First-principles data

According to r²SCAN, the a-Al2O3/crystalline VW interface, with 4.5 O/nm² at the interface (remark: a learned potential made the glass) has a vacuum work function of the electrode cleaved from the insulator of 5.143 eV and an unrelaxed work of separation of 2.415 J/m². According to r2SCAN+rVV10 with HSE06 band edges, a film of monoclinic Ni3Sn4 (001) on tetragonal AlInAs2 (100) [zincblende (110)] (remark: this method failed a lab check: a barrier's change between two metals on one substrate) has a Schottky barrier height for electrons of 0.41 eV and a Schottky barrier height for holes of 0.99 eV. At the r2SCAN+rVV10 level, the cubic GaN (110)/orthorhombic CdP2 (100) interface shows a W_sep of 0.73 J/m², a shortest film–substrate distance of 2.26 Å and an interfacial dipole shift of 0.54 eV. According to r2SCAN+rVV10, the cubic MgPd (110)/monoclinic BaBiO3 (111) interface (remark: this method failed a lab check: work of separation) has a W_sep of 2.35 J/m². At the HSE06+SOC level, the AlAs/Ga0.5625Al0.4375As heterojunction, strained to GaAs (001) shows a CBM of Ga0.5625Al0.4375As relative to AlAs of 0.278 eV, a VBM of AlAs relative to Ga0.5625Al0.4375As of -0.334 eV, a calculated energy gap of AlAs of 1.971 eV and a calculated energy gap of Ga0.5625Al0.4375As of 1.916 eV. At the r²SCAN level, Zn in the Au matrix shows a SFE change per unit solute content of -0.517 mJ/m² per at.%, a SFE of the pure metal of 32.428 mJ/m² and a misfit volume ΔV of -3.259 Å³. At the r2SCAN+rVV10 with HSE06 band edges level, a film of hexagonal Hf (10-10) on orthorhombic ScAlN2 (010) [wurtzite (10-10)] (remark: this method failed a lab check: a barrier's change between two metals on one substrate) shows a Schottky barrier height for electrons of 1.65 eV and a Schottky barrier height for holes of 2.56 eV. According to r2SCAN with HSE06 band edges, the In–ZnTe (110) interface (remark: this method failed a lab check: a barrier's change between two contacts on one III–V crystal; this method failed a lab check: a barrier's change between two nitrides or other such compounds on Si or Ge) has a Schottky barrier height for electrons of 0.98 eV and a Schottky barrier height for holes of 0.98 eV. As measured, In on ZnTe has a Schottky barrier for holes of 1 eV (film, 1e+18 carriers per cm³, p-type, N-doped, diode ideality factor near 2, capacitance-voltage).